DFT results

Formula; Symmetry; System; Theory; Remark; Result
AlBiF6; R-3; hole carriers; r2SCAN + spin-orbit coupling; The holes are so heavy that they may hop rather than move in bands, which the calculation assumes; "S (900 K, doping 1e+18 cm⁻³) 835 μV K⁻¹; S (900 K, doping 1e+19 cm⁻³) 636 μV K⁻¹; S (900 K, doping 1e+20 cm⁻³) 438 μV K⁻¹; S (900 K, doping 1e+21 cm⁻³) 237 μV K⁻¹"
Ga2Mg2CaN4; Cm; mobile electrons; r2SCAN + spin-orbit coupling; -; "S (900 K, doping 1e+18 cm⁻³) -449 μV K⁻¹; S (900 K, doping 1e+19 cm⁻³) -256 μV K⁻¹; S (900 K, doping 1e+20 cm⁻³) -98 μV K⁻¹"
CaSrGeS4; P21/m; mobile electrons; r2SCAN + spin-orbit coupling; -; "S (900 K, doping 1e+18 cm⁻³) -713 μV K⁻¹; S (900 K, doping 1e+19 cm⁻³) -515 μV K⁻¹; S (900 K, doping 1e+20 cm⁻³) -321 μV K⁻¹; S (900 K, doping 1e+21 cm⁻³) -147 μV K⁻¹"
PtSeS; P3m1; hole carriers; r2SCAN + spin-orbit coupling; The undoped crystal's own electrons and holes change the coefficient by 10 μV/K or more up to 10¹⁸ per cm³ at 300 K, up to 10¹⁹ at 600 K and up to 10²⁰ at 900 K, and the second set's often at heavier doping and lower temperature too. Those values, of which some even have their sign reversed, hang on the gap, and on giving electrons and holes the same relaxation time. r2SCAN usually makes a gap too narrow. HSE06 gives these bands a gap of 0.58 eV; "S (900 K, doping 1e+18 cm⁻³) -108 μV K⁻¹; S (900 K, doping 1e+19 cm⁻³) -71 μV K⁻¹; S (900 K, doping 1e+20 cm⁻³) 172 μV K⁻¹; S (900 K, doping 1e+21 cm⁻³) 124 μV K⁻¹"
Al2GaP3; Cc; hole carriers; r2SCAN + spin-orbit coupling; -; "S (900 K, doping 1e+18 cm⁻³) 718 μV K⁻¹; S (900 K, doping 1e+19 cm⁻³) 520 μV K⁻¹; S (900 K, doping 1e+20 cm⁻³) 323 μV K⁻¹; S (900 K, doping 1e+21 cm⁻³) 141 μV K⁻¹"
Ag2SnSiTe4; Fmm2; holes; r2SCAN + spin-orbit coupling; The undoped crystal's own electrons and holes change the coefficient by 10 μV/K or more up to 10¹⁸ per cm³ at 600 K and up to 10¹⁹ at 900 K, and the second set's often at heavier doping and lower temperature too. Those values, of which some even have their sign reversed, hang on the gap, and on giving electrons and holes the same relaxation time. r2SCAN usually makes a gap too narrow. HSE06 gives these bands a gap of 0.70 eV; "S (900 K, doping 1e+18 cm⁻³) -19 μV K⁻¹; S (900 K, doping 1e+19 cm⁻³) 286 μV K⁻¹; S (900 K, doping 1e+20 cm⁻³) 287 μV K⁻¹; S (900 K, doping 1e+21 cm⁻³) 121 μV K⁻¹"
Au3SnP7; P21/m; holes; r2SCAN + spin-orbit coupling; The undoped crystal's own electrons and holes change the coefficient by 10 μV/K or more up to 10¹⁹ per cm³ at 300 K, up to 10²⁰ at 600 K and up to 10²⁰ at 900 K, and the second set's often at heavier doping and lower temperature too. Those values, of which some even have their sign reversed, hang on the gap, and on giving electrons and holes the same relaxation time. r2SCAN usually makes a gap too narrow. HSE06 gives these bands a gap of 0.47 eV; "S (900 K, doping 1e+18 cm⁻³) -18 μV K⁻¹; S (900 K, doping 1e+19 cm⁻³) 8 μV K⁻¹; S (900 K, doping 1e+20 cm⁻³) 154 μV K⁻¹; S (900 K, doping 1e+21 cm⁻³) 70 μV K⁻¹"
RhAs2; P21/c; hole carriers; r2SCAN + spin-orbit coupling; The undoped crystal's own electrons and holes change the coefficient by 10 μV/K or more up to 10¹⁹ per cm³ at 600 K and up to 10²⁰ at 900 K, and the second set's often at heavier doping and lower temperature too. Those values hang on the gap, and on giving electrons and holes the same relaxation time. r2SCAN usually makes a gap too narrow. HSE06 gives these bands a gap of 0.68 eV; "S (900 K, doping 1e+18 cm⁻³) 81 μV K⁻¹; S (900 K, doping 1e+19 cm⁻³) 159 μV K⁻¹; S (900 K, doping 1e+20 cm⁻³) 284 μV K⁻¹; S (900 K, doping 1e+21 cm⁻³) 129 μV K⁻¹"
cubic ZrBaO3; Pm-3m; hole carriers; r2SCAN + spin-orbit coupling; -; "S (900 K, doping 1e+18 cm⁻³) 862 μV K⁻¹; S (900 K, doping 1e+19 cm⁻³) 664 μV K⁻¹; S (900 K, doping 1e+20 cm⁻³) 466 μV K⁻¹; S (900 K, doping 1e+21 cm⁻³) 269 μV K⁻¹"
InAs; -; hole carriers; HSE06 + spin-orbit coupling; -; "S (900 K, doping 1e+18 cm⁻³) -82 μV K⁻¹; S (900 K, doping 1e+19 cm⁻³) 340 μV K⁻¹; S (900 K, doping 1e+20 cm⁻³) 234 μV K⁻¹; S (900 K, doping 1e+21 cm⁻³) 105 μV K⁻¹"
Hf2Ba3O7; I4/mmm; mobile electrons; HSE06 + spin-orbit coupling; -; "S (900 K, doping 1e+18 cm⁻³) -696 μV K⁻¹; S (900 K, doping 1e+19 cm⁻³) -498 μV K⁻¹; S (900 K, doping 1e+20 cm⁻³) -305 μV K⁻¹; S (900 K, doping 1e+21 cm⁻³) -129 μV K⁻¹"
Ta2ZnN4; Fd-3m; hole carriers; HSE06 + spin-orbit coupling; -; "S (900 K, doping 1e+18 cm⁻³) 687 μV K⁻¹; S (900 K, doping 1e+19 cm⁻³) 514 μV K⁻¹; S (900 K, doping 1e+20 cm⁻³) 326 μV K⁻¹; S (900 K, doping 1e+21 cm⁻³) 172 μV K⁻¹"